{"compound": "Cs2K2SnGeF12", "space_group": "C2", "method": "DFT-PBEsol", "mixing energy relative to CsKSnF₆ and CsKGeF₆ in the P312 structure [meV/atom]": 0.819}
{"compound": "hexagonal HfIn₂Pd₄Zr", "space_group": "#187", "system": "neutral Pd vacancy (next to 3 Hf, 3 In, 4 Pd and 1 Zr), 32 atoms per supercell", "method": "DFT-r2SCAN", "DOS within ~0.4 eV of EF [states/eV per atom]": 0.502}
{"compound": "cubic CdF₆NiRb₂", "space_group": "#225", "system": "substitutional Cu on the Ni site, substituted fraction x = 1/4", "method": "DFT-PBEsol", "remark": "not the ground state; doubtful", "net magnetic moment of the simulation cell (spin only) [μB]": 5, "largest single-site spin moment (m_max) [μB]": 1.637}
{"compound": "rhombohedral InSc₂Se", "space_group": "#166", "method": "SevenNet-0 (machine-learned potential)", "remark": "doubtful: it relaxed to a cell whose proportions differ from the given one's by over 8%", "elastic constant C44 [GPa]": 45.00, "νH": 0.334, "speed of sound (longitudinal, polycrystalline) [km/s]": 4.617, "isotropic aggregate VS [km/s]": 2.303, "Debye temperature derived from elastic moduli [K]": 272.5}
{"compound": "SbP", "space_group": "P-1", "method": "rVV10", "a-axis length [angstrom]": 3.252, "lattice parameter b [angstrom]": 5.648, "length of lattice vector c [angstrom]": 6.259}
{"compound": "Sc6AsS5", "space_group": "C2/m", "system": "(010) surface, 16.5 Å film", "method": "DFT-r2SCAN", "surface energy σ [J/m2]": 1.11}
{"compound": "hexagonal CMo₂N₂Ta(112̄0) surface", "space_group": "#187", "system": "7.2-Å-thick slab", "method": "DFT-r2SCAN", "mean nearest-neighbour (NN) spacing [angstrom]": 2.111, "slab thickness between the outermost nuclei [angstrom]": 5.703, "shortest nearest-neighbor distance [angstrom]": 2.032}
{"compound": "tetragonal Mo₂Si₁₀TaW₂", "space_group": "#139", "method": "SOGGA11", "DOS within ~0.4 eV of EF [states/eV per atom]": 0.172}
{"compound": "rhombohedral Ca₂LuO₆Sb", "space_group": "#148", "method": "DFT-PBEsol", "me* [m₀]": 0.41}
{"compound": "tetragonal Ag₄Ca₃Sr", "space_group": "#123", "method": "MACE-MPA-0 (machine-learned potential)", "GH [GPa]": 16.29, "E_VRH [GPa]": 41.21, "elastic constant C11 [GPa]": 51.84, "elastic constant C12 [GPa]": 15.75, "elastic constant C13 [GPa]": 19.72, "elastic constant C33 [GPa]": 49.20}
{"compound": "cubic F₃PdTl", "space_group": "#221", "system": "substitutional In on the Tl site, substituted fraction x = 1/8", "method": "rev-vdW-DF2", "remark": "doubtful: it includes the strain energy of another functional's geometry", "substitutional energy [eV]": 0.36}
{"compound": "tetragonal CrMo₄", "space_group": "#87", "method": "HISS", "DOS within ~0.2 eV of EF [states/eV per atom]": 0.417}
{"compound": "orthorhombic platinum disulfide", "space_group": "#61", "system": "sheet, 3 monolayers", "method": "sX-LDA", "computed lowest direct band-gap energy E_dir [eV]": 2.351}
{"compound": "FeB", "space_group": "Cmcm", "method": "PBEsol+DMFT", "max. long-lived d moment (PM state) [μB]": 0.795, "largest instantaneous d-shell magnetic moment [μB]": 1.837, "mass enhancement factor": 2.295}
{"compound": "rhombohedral Fe₃GeSn(101̄1) surface", "space_group": "#166", "system": "4.2-Å-thick slab", "method": "DFT-r2SCAN", "remark": "doubtful", "surface energy σ [J/m2]": 1.19}
{"compound": "Li2SrAsH", "space_group": "Cmcm", "method": "DFT-PBEsol", "E_form [eV atom⁻¹]": -0.78}
{"compound": "cubic Al₁₆Rh₇Ti₆", "space_group": "#225", "system": "substitutional Cu on the Rh site (site 1 of 2), substituted fraction x = 1/7", "method": "DFT-PBEsol", "substitutional energy [eV]": 1.39}
{"compound": "trigonal Ga₇InSe₇Te", "space_group": "#156", "system": "substitutional Cl on the Se site (site 3 of 7), substituted fraction x = 1/21", "method": "DD-RSH-CAM", "computed energy of the lowest unoccupied state relative to the highest occupied state [eV]": 0.000, "largest single-site spin moment (m_max) [μB]": 0.073}
{"compound": "SnS", "space_group": "P4/nmm", "system": "(001) surface, 11.5 Å film", "method": "HISS+SOC", "CBM depth below vacuum [eV]": 3.29, "experiment": "SnS (Pnma): electron affinity = 3.65 eV (single crystal, 300 K, XPS and IPES)"}
{"compound": "orthorhombic HfN₂Zr(100) surface", "space_group": "#59", "system": "14.1-Å-thick slab", "method": "rMS-RPBEl", "remark": "doubtful: it includes the strain energy of another functional's geometry", "surface energy σ [J/m2]": 2.43}
{"compound": "orthorhombic AgCsSe₃U(110) surface", "space_group": "#63", "system": "8.1-Å-thick slab", "method": "DFT-PBEsol", "mean nearest-neighbour (NN) spacing [angstrom]": 2.732, "slab thickness between the outermost nuclei [angstrom]": 6.676, "shortest nearest-neighbor distance [angstrom]": 2.486}
{"compound": "GdScSi", "space_group": "I4/mmm", "method": "DFT-PBEsol", "net magnetic moment μ [μB/atom]": 2.61}
{"compound": "Hg3AsS4Cl", "space_group": "P63mc", "system": "O substituting for Cl, 1 in 4", "method": "DFT-HSE06", "a-axis length [angstrom]": 7.490, "length of lattice vector c [angstrom]": 9.995, "average distance from the dopant site to its 3 nearest neighbors [angstrom]": 2.169, "volume change per atom [%]": 1.893}
{"compound": "orthorhombic Ge₂SeTe", "space_group": "#26", "system": "sheet, 1-layer slab", "method": "MS2", "CBM depth below vacuum [eV]": 3.43}